With HSE06, we obtain for RbTlBi2O4 in C2 a theoretical minimum direct band gap of 3.35 eV and a calculated density of 6.89 g/cm³.
With r²SCAN, we obtain for FeRh2Cu in Fm-3m an atomic volume of 13.0 A^3/atom.
With r2SCAN+rVV10, we obtain for BaLu2Te4 in Cmcm a calculated density of 6.97 g/cm³, a ΔE vs. competing phases of 38 meV atom⁻¹ and a cohesion energy of 4.78 eV/atom.
With r2SCAN+D4, we obtain for H2Cl2O5 in Cmc21 an atomic volume of 13.7 A^3/atom.
Calculations on Pb2LuSbO6 in C2 with r2SCAN+rVV10 yield a calculated density of 9.60 g/cm³ and a cohesion energy of 5.19 eV/atom.
Calculations on Ti5Se4S2Cl8 in P3 with HSE06 yield a theoretical band gap of 0.42 eV.
Calculations on CaThMo2O6 in Pmn21 with r²SCAN yield a total magnetic moment per atom of 0.00 μB per atom.
Calculations on NbReSi in Pnma with PBE yield a calculated density of 11.04 g/cm³, a ΔE vs. competing phases of 86 meV atom⁻¹, a cohesion energy of 6.89 eV/atom and a D(E_F) of 0.70 per eV per atom.
With r²SCAN, we obtain for U2O3 in P-3m1 a calculated density of 11.50 g/cm³, a cohesion energy of 7.05 eV/atom and a D(E_F) of 0.04 per eV per atom.
Calculations on GaSiTe in R-3m with HSE06 yield a theoretical minimum direct band gap of 1.64 eV.
With r2SCAN+rVV10, we obtain for CmWO3N in P-1 a maximum magnetic moment on an individual atom of 6.43 μB, a magnetization of 0.00 T and an energy by which FM order is favored over the best competing order of -9 meV per magnetic atom.
Calculations on CeNi2P2 in I4/mmm with r²SCAN yield an atomic volume of 14.7 A^3/atom.
Calculations on Rb5KO3 in Amm2 with r²SCAN yield an atomic volume of 22.9 A^3/atom.
With PBEsol, harmonic, we obtain for CaZr(BO3)2 in R-3c a lowest Γ-point optical phonon frequency (PBEsol, negative if imaginary) of 56 cm^-1, a PBEsol maximum zone-center phonon frequency without the nonanalytic term of 1227 cm^-1, a PBEsol-calculated frequency of the lowest-lying cell-doubling phonon (negative for an unstable mode) of 39 cm^-1, a GGA-PBEsol frequency of the leading phonon instability (negative, 0 if absent) of 0 cm^-1, an upper edge of the PBEsol phonon spectrum of 1370 cm^-1 and a centroid of the PBEsol phonon density of states of 503 cm^-1.
Calculations on La2ThPt3Ge3 in Amm2 with r²SCAN yield a calculated density of 10.67 g/cm³, a ΔE vs. competing phases of 18 meV atom⁻¹, a cohesion energy of 5.90 eV/atom and a D(E_F) of 0.61 per eV per atom.
With r²SCAN, we obtain for KNa2Cd3P3 in P63/mcm a theoretical minimum direct band gap of 0.72 eV.